DFT results

With DFT (r2SCAN), we obtain for Co substituting for Al in AlB₂ (space group P6/mmm) (1-in-18 replacement) (remark: doubtful) a substitution energy of 0.0 eV.
With TPSS, we obtain for La2CrFeB8 (space group Amm2) a magnetic moment of 0.2 μB per atom.
Calculations on a neutral Se-on-Sn antisite (site 2 of 2) in TaSn₃Se₈ (space group P-3m1) (periodic cell with 36 atoms) with r²SCAN+D3(BJ) yield a mean outward shift of the defect site's first shell of neighbours of -0.036 Å and a largest shift of a host atom of 0.039 Å.
Calculations on the (010) surface of Y2NiGe (space group P21/m) (4.1 Å film) with HISS yield a theoretical smallest direct gap of 0.482 eV.